[transition-state theory on ωB97M-V//r2SCAN+rVV10] methylated a-SiO₂ slab modeling SiOCH, bearing 2.8 Si-CH₃ groups and 1.4 OH groups per nm², reaction O-H* + CoCp(CO)2 → O-Co(CO)2* + CpH (CoCp(CO)2 = dicarbonyl(cyclopentadienyl)cobalt) at a full inhibitor layer of acetic acid (bound by AcOH + OH* → C2H3O2* + H2O; 0.7 per nm²), A = 1.45 nm², P = 10 Pa (remark: not checked against measurements; one patch of a glass that a learned potential made; the slab may have a lower form; with estimated vibrations): log10 of the rate constant from the adsorbed state in s⁻¹ at 250 °C = -15.5
[transition-state theory on HSE06-D3(BJ)//r2SCAN+rVV10] monoclinic HfO₂(001) (aminated, bridging NH₂: 3.8 nm⁻², bridging OH: 3.8 nm⁻²), reaction N-H* + Hf(NMe2)4 → N-Hf(NMe2)3* + HNMe2 (Hf(NMe2)4 = tetrakis(dimethylamido)hafnium), A = 1.06 nm², P = 10 Pa (remark: r2SCAN+rVV10 missed its lab check on sticking probabilities; crowded by its periodic images; the slab has a lower form; with estimated vibrations): log10 of the rate constant from the adsorbed state in s⁻¹ at 250 °C = 8.8
[transition-state theory on optB88-vdW//r2SCAN+rVV10] clean W(110) surface, reaction MoCl5 → MoCl4* + Cl* at a full inhibitor layer of acetone (bound by acetone → C3H5O* + ½ H2; 4.7 per nm²), A = 1.48 nm², P = 10 Pa (remark: not checked against measurements; an unconfirmed saddle; each molecule is taken to wait as the bound ion; the adsorbed precursor is ionized, so this holds only at about one per cell; the inhibitors move aside, over an unknown barrier; with estimated vibrations): log10 of the rate constant from the adsorbed state in s⁻¹ at 400 °C = 7.5
[transition-state theory on rev-vdW-DF2//r2SCAN+rVV10] amorphous Al2O3 with 7.2 OH per nm², reaction [C5H7O2]* + MoO2Cl2 → Cl* + [C5H7O2]MoO2Cl* at a full inhibitor layer of acetylacetone (enol) (bound by Hacac + OH* → C5H7O2* + H2O; 3.6 per nm²), less one molecule per cell,, 1.11 nm² cell, gas at 10 Pa (remark: not checked against measurements; a surface atom is drawn up, over an unknown barrier; from a constrained structure, not a true saddle; one patch of a glass that a learned potential made; the slab has a lower form; the top may be a constrained point on the way into the layer; with estimated vibrations): log10 of the rate constant from the adsorbed state in s⁻¹ at 400 °C = 6.9
[transition-state theory on optB88-vdW//r2SCAN+rVV10] pristine TiN(100), reaction [C3H7O]* + Ru(tmm)(CO)3 → [C3H7O]Ru(tmm)(CO)2* + CO (Ru(tmm)(CO)3 = tricarbonyl(trimethylenemethane)ruthenium) at a full inhibitor layer of isopropanol (bound by iPrOH → C3H7O* + ½ H2; 5.0 per nm²), A = 1.78 nm², P = 10 Pa (remark: not checked against measurements; from a constrained structure, not a true saddle; with estimated vibrations): log10 of the rate constant from the adsorbed state in s⁻¹ at 250 °C = -46.8
[transition-state theory on optB88-vdW//r2SCAN+rVV10] clean Cu(111) surface, reaction Ru(EtCp)2 → Ru(EtCp)* + EtCp* (Ru(EtCp)2 = bis(ethylcyclopentadienyl)ruthenium) at a full inhibitor layer of imidazole (bound by imidazole → C3H3N2* + ½ H2; 6.1 per nm²), less one molecule per cell,, A = 1.48 nm², P = 10 Pa (remark: not checked against measurements; a surface atom is drawn up, over an unknown barrier; from a constrained structure, not a true saddle; its electronic state is in doubt; with estimated vibrations): log10 of the rate constant from the adsorbed state in s⁻¹ at 250 °C = -25.2
[transition-state theory on optB88-vdW//r2SCAN+rVV10] amorphous MoO₃ with 4.1 × 10¹⁴ OH/cm² (model of Mo native oxide), reaction Ru(tmm)(CO)3 → Ru(tmm)(CO)2* + CO (Ru(tmm)(CO)3 = tricarbonyl(trimethylenemethane)ruthenium), A = 1.46 nm², P = 10 Pa (remark: r2SCAN+rVV10 missed its lab check on sticking probabilities; an approximate top, which may be no true saddle; its electronic state is in doubt; one patch of a glass that a learned potential made): log10 of the rate constant from the adsorbed state in s⁻¹ at 250 °C = 0.5
[transition-state theory on rev-vdW-DF2//r2SCAN+rVV10] hydroxylated (0001) surface of hexagonal La₂O₃ with 10.0 OH groups per nm², reaction MoCl5 → MoCl4* + Cl* at a full inhibitor layer of butanethiol (bound by BuSH + OH* → C4H9S* + H2O; 5.8 per nm²), A = 1.20 nm², P = 10 Pa (remark: not checked against measurements; a structure isn't fully relaxed; a surface atom is drawn up, over an unknown barrier; from a constrained structure, not a true saddle; the slab has a lower form; the surface has many forms, and lower ones may exist; with estimated vibrations): log10 of the rate constant from the adsorbed state in s⁻¹ at 400 °C = -18.0
[transition-state theory on optB88-vdW//r2SCAN+rVV10] bare Ru(0001), reaction HfCl4 → HfCl3* + Cl* at a full inhibitor layer of acetone (bound by acetone → C3H5O* + ½ H2; 4.4 per nm²), less one molecule per cell,, 1.57 nm² cell, gas at 10 Pa (remark: not checked against measurements; from a constrained structure, not a true saddle; the inhibitors move aside, over an unknown barrier; with estimated vibrations): log10 of the rate constant from the adsorbed state in s⁻¹ at 250 °C = 11.0, log10 of the rate constant of the reverse reaction in s⁻¹ at 250 °C = 11.3, log10(r_fwd / s⁻¹) per site at 250 °C, reverse reaction neglected = 4.1
[transition-state theory on optB88-vdW//r2SCAN+rVV10] a-Si₃N₄ with an areal density of 4.3 per nm² for NH₂ and 4.3 per nm² for NH, reaction [C7H5O2]* + Hf(NMe2)4 → NMe2* + [C7H5O2]Hf(NMe2)3 (Hf(NMe2)4 = tetrakis(dimethylamido)hafnium) at a full inhibitor layer of benzoic acid (bound by PhCOOH + NH2* → C7H5O2* + NH3; 4.3 per nm²), less one molecule per cell,, A = 1.16 nm², P = 10 Pa (remark: not checked against measurements; from a constrained structure, not a true saddle; its edge-sharing tetrahedra may be unusually reactive; one patch of a glass that a learned potential made; the slab has a lower form; with estimated vibrations): log10 of the rate constant from the adsorbed state in s⁻¹ at 250 °C = -34.6
[transition-state theory on rev-vdW-DF2//r2SCAN+rVV10] amorphous-like RuO₂ layer on Ru(0001) with 3.8 surface OH per nm² (modelling Ru's native oxide), reaction [C6H5N]H* + Ru(EtCp)2 → [C6H5N]Ru(EtCp)* + EtCpH (Ru(EtCp)2 = bis(ethylcyclopentadienyl)ruthenium) at a full inhibitor layer of aniline (bound by aniline + OH* → C6H6N* + H2O; 3.8 per nm²), A = 1.57 nm², P = 10 Pa (remark: not checked against measurements; a higher saddle may lie on the way; an unconfirmed saddle; its electronic state is in doubt; one patch of a glass that a learned potential made; with estimated vibrations): log10 of the rate constant from the adsorbed state in s⁻¹ at 250 °C = -8.7